DFT results

| Crystal | Symmetry | System | Method | Remark | Result | observed |
|---|---|---|---|---|---|---|
| F | P21/c, monoclinic | - | rVV10 | doubtful | volume per atom 14.0 Å³ per atom | - |
| Al2AuAgO4 | P-6m2, hexagonal | +2% uniaxial strain along [0001] | PBEsol | - | frequency of the lowest Γ-point optical mode (negative values denote imaginary frequencies) 59.51 cm^-1; mean κ_lat (T = 300 K) 32.50 W/m·K; lattice thermal conductivity perpendicular to the c axis at room temperature 37.54 W/m·K; c-axis lattice thermal conductivity at room temperature 22.41 W/m·K; mean phonon thermal conductivity κph at room temperature, excluding phonon-isotope scattering 32.71 W/m·K | - |
| Ga2MgSiN4 | I-42m, tetragonal | +3% biaxial strain in the (001) plane | PBEsol | - | volume per atom 11.2 Å³ per atom | - |
| NdCd3 | Fm-3m, cubic | - | PBEsol+U | not the ground state; doubtful: the run may have ended in a false, metastable or unconverged electronic or spin state | average DOS within approximately ±0.4 eV of the Fermi level 1.234 states/eV per atom; spin polarization around the Fermi energy 59.40 %; highest spin moment of any atom 3.611 μ_B | - |
| wurtzite CdSe | P63mc, hexagonal | +1.12% shear strain between [1-100] and [0001] | r2SCAN | doubtful | lattice thermal conductivity perpendicular to the c axis at room temperature 7.358 W/m·K | unstrained CdSe (hexagonal, point group 6mm, P63mc): thermal conductivity = 6.2 W/(m K) (single crystal, in the basal plane, 293 K) |
| ScRhNiGa | F-43m | - | PBEsol | - | E_form -0.73 eV per atom | - |
| YIn3GaN5 | R3m | on the lattice of ScIn3GaN5 | PET-OMAD-S (machine-learned potential) | - | frequency of the lowest Γ-point optical mode (negative values denote imaginary frequencies) 34.68 cm^-1 | - |
| Cu3Pt | Pm-3m | - | r2SCAN | - | electron-phonon resistivity at 300 K 3.2 μΩ·cm | resistivity = 2.7 μΩ cm (ordered L1_2, 298 K, phonon part only, residual resistivity subtracted) |
| ZnNiNa2O4 | P2/m, monoclinic | +2.4% uniaxial strain along [100] | PBEsol+DMFT | - | largest screened d-shell local moment in the paramagnetic phase 0.250 μ_B; maximum short-time (τ = 0) d-shell moment 1.213 μ_B; QP mass enhancement 1.196 | - |
| MgCs2Cl4 | I4/mmm, tetragonal | on the lattice of Cs2CdCl4 | HSE06 | - | computed minimum direct energy gap 6.044 eV | - |
| Zn3HfAg2 | P4/mmm, tetragonal | - | PBEsol | - | computed band-gap energy 0.00 eV | - |
| ZnCdN4F4 | C2/m | - | rVV10 | doubtful: the cell isn't fully relaxed | harmonic mean of the directional hole effective masses 4.038 m_e; Hill shear modulus 6.21 GPa; isotropic Young's modulus in the Voigt–Reuss–Hill (VRH) scheme 17.16 GPa; largest normal-mode wavenumber at the simulation cell's Brillouin-zone center 2313 cm^-1; energy of mixing ΔE_mix (reference states: ZnN2F2 and CdN2F2, both in space group C2/m) 6.675 meV/atom; VRH Poisson's ratio 0.382 | - |
| Sn2HfS5Se | Cm, monoclinic | -4.5% uniaxial strain along [001], other dimensions held | HSE06+D3(BJ) | - | computed band-gap energy 1.48 eV | - |
| Ga5PBi2Sb2 | R3m, rhombohedral | - | PBEsol | - | average DOS within approximately ±0.2 eV of the Fermi level 0.092 states/eV per atom | - |
| MoBa3O6 | C2/m, monoclinic | - | DD-RSH-CAM | - | computed minimum direct energy gap 4.780 eV | - |
| ordered Hf0.5Zr0.5STe | P-3m1, trigonal | +1.5% biaxial strain in the (0001) plane | LDA (VWN) | - | average DOS within approximately ±0.2 eV of the Fermi level 0.322 states/eV per atom | - |